Computed values

Formula  Case  Functional  Remark  Theoretical centre of gravity of the lowest minority-spin impurity band in the gap above the valence-band edge [eV]  Theoretical low-energy edge of the first minority-channel impurity band in the forbidden gap, referenced to the valence band edge [eV]  Theoretical upper edge of the lowest minority-spin in-gap impurity band above the VBM [eV]  Degree of occupation of the lowest minority-spin impurity band in the forbidden gap [%]  Zn character of the lowest minority spin in-gap impurity band [%]  Weight of the lowest minority-spin in-gap impurity band on the atoms neighboring Zn [%]
heavily Zn-doped 4H-SiC (P6_3mc) with 6.25% substitution on the Si sublattice (3.0×10²¹ cm⁻³)  dopants: neutral and periodic, site: hexagonal, neighbors: 4 C, lattice: undoped r2SCAN, site symmetry: 3m, SOC: off  LAK on r²SCAN geometries  not checked against measurements; another form is close in energy, and other methods may prefer it; its carriers are neither clearly free nor bound; the valence band edge is ill-defined  0.14  -0.12  0.92  78  19  44